Computed values

Crystal  Functional  Result
CuGaSe2–CuGaS2 alloy (40% CuGaS2) doped with Zn to 10^20.7 cm⁻³ and grown at 950 °C at anion share 1 and copper share 1  VASP (PBEsol)  acceptor level 0.0585 eV; supersaturation -0.243 eV
⅔ As + ⅓ H on Si(111) at +1.4% strain  DFT (PBEsol)  grafting energy -0.239 eV per site